## ordered InP0.25As0.5Sb0.25 [I-4, #82], neutral native arsenic interstitial (As_i), 32-atom cell
SCAN+rVV10 results
net spin moment of the cell: 0.926 μB
largest spin moment on one atom: 0.228 μB

## InCuY4(1 0 0) slab [P2_1/m, #11], 10.4 Å film
HISS results
density of states within about 0.2 eV of the Fermi level: 0.857 states/eV per atom

## Mo2WTaN4 [C2, #5], neutral nitrogen monovacancy (VN) (next to 3 Mo, 1 Ta and 2 W), 24-atom cell, from the pure elements
optB88-vdW results
remark: doubtful: it includes the strain energy of another functional's geometry
formation energy: 1.29 eV

## Zn4MnMgSe6 [P-6, #174]
r2SCAN results
formation energy: -0.80 eV per atom

## CoNi2Zn [I4/mmm], Pt substituting for Co, 1 in 8
N12 results
remark: doubtful
net spin moment of the cell: 14.74 μB

## Nb2HfCN2(1 1 0) slab [I4mm, #107], 4.4 Å film
v2-sregTM results
remark: doubtful
work function: 2.86 eV

## hexagonal Mn3Sn [P63/mmc], Au substituting for Sn, 1 in 6
HSE06 results
density of states within about 0.4 eV of the Fermi level: 0.438 states/eV per atom
spin polarisation near the Fermi level: -47.39 %
net spin moment of the cell: 74.7 μB
largest spin moment on one atom: 4.262 μB

## α-titanium, palladium at a substitutional site (PdTi), 1 in 36
HSE06 results
substitution energy: -0.74 eV

## Zn4Be3Te7 [R3m, #160]
r2SCAN results
formation energy: -0.49 eV per atom

## SnCdK2S4 [C2, #5], substitutional iodine on the sulfur site (IS) (site 2 of 2), 6.25% I
PBEsol results
net spin moment of the cell: 1 μB
largest spin moment on one atom: 0.176 μB

## TiV2Se6, neutral Ti-on-V antisite in a sheet, 27-atom cell
r2SCAN results
density of states within about 0.4 eV of the Fermi level: 0.337 states/eV per atom
spin polarisation near the Fermi level: 62.97 %
largest spin moment on one atom: 1.474 μB

## B20 RuGe [P213], Be substituting for Ru, 6.25% Be
r2SCAN results
lattice constant a: 4.844 Å
mean distance from the doped site to its 13 nearest neighbours: 2.756 Å
change in volume per atom: -0.606 %

## BiBa2Sb3O8 [Cm, #8]
rev-vdW-DF2 results
density: 5.674 g/cm³
mean distance to the nearest neighbour: 2.100 Å
lattice constant a: 19.75 Å
lattice constant b: 4.318 Å
lattice constant c: 6.782 Å
β of the conventional cell: 98.71 °

## AgLaSeTe [P2_1/c, #14], substitutional cobalt on the silver site (CoAg), 12.5% Co
r²SCAN+rVV10 results
net spin moment of the cell: 2 μB
largest spin moment on one atom: 1.879 μB

## Co3RhSb12 [R-3, #148], substitutional arsenic on the antimony site (AsSb) (next to 1 Co, 1 Rh and 2 Sb), 1 in 24
r2SCAN results
calculated gap between filled and empty levels: 0.141 eV

## gamma-CuI [F-43m], (110) surface, 8.4 Å film
PBEsol results
ionization energy: 4.64 eV
experimental value: CuI (F-43m): ionisation energy 6 eV (photoemission threshold)

## Ga4N2PSb [Amm2, #38]
PBEsol results
density of states within about 0.4 eV of the Fermi level: 0.154 states/eV per atom

## BaSi4O9 [P-6c2], Br substituting for O (2-fold site), 1 in 18
optB86b-vdW results
remark: doubtful: it includes the strain energy of another functional's geometry
substitution energy: 6.99 eV

## KVS2O8 [R-3]
r²SCANh results
calculated gap between filled and empty levels: 2.484 eV
largest spin moment on one atom: 1.685 μB

## Al2Cu2Ag [P4/mbm, #127]
PET-OMat-S (machine-learned potential) results
formation energy: -0.11 eV per atom

## NbCoGe [Pnma], (010) surface, 3.7 Å film
r2SCAN results
calculated band gap: 0.00 eV

## Al4BaO7 [C2/c, #15]
PBEsol results
bulk modulus: 105 GPa

## V6Ga2C [I4/mmm], neutral V-on-Ga antisite, 36-atom cell
PBEsol results
remark: doubtful: the average over energy may be far from the value at the Fermi level itself, and can even change the other way
density of states within about 0.4 eV of the Fermi level: 0.822 states/eV per atom

## PtRaBr5Cl [Cm, #8]
PBEsol results
formation energy: -1.16 eV per atom

## ordered In0.8Ga0.2As0.8Sb0.2(1 0 0) slab [I-4m2, #119], 8.6 Å film
PBEsol results
ionization energy: 4.66 eV

## ScZrBi [I4/mmm], Ta substituting for Zr, 1 in 10
r²SCAN+rVV10 results
substitution energy: 0.92 eV

## beta-silver aluminate
HSE06 results
formation energy: -1.98 eV per atom

## Ti2ZrN [Cmmm, #65], substitutional niobium on the titanium site (NbTi), 1 in 18
r2SCAN results
lattice constant a: 4.667 Å
lattice constant b: 8.506 Å
lattice constant c: 3.060 Å
mean distance from the doped site to its 2 nearest neighbours: 2.112 Å
change in volume per atom: 0.282 %

## BiAu2In [Pm, #6], neutral native gold interstitial (Au_i), 24-atom cell
PBEsol results
density of states within about 0.4 eV of the Fermi level: 0.357 states/eV per atom

## Cr2Nb2HfN5 [R3m, #160], substitutional cobalt on the chromium site (CoCr) (site 1 of 2), 1 in 8
HSE06 results
largest spin moment on one atom: 2.597 μB

## ReSeTe [F-43m, #216]
MACE-MPA-0 (machine-learned potential) results
remark: without LO-TO splitting
highest zone-center phonon: 273 cm⁻¹

## Zn6CuZr2, (0001) surface slab, about 11 Å thick (on the ordered crystal's own axes)
r2SCAN results
density of states within about 0.2 eV of the Fermi level: 0.824 states/eV per atom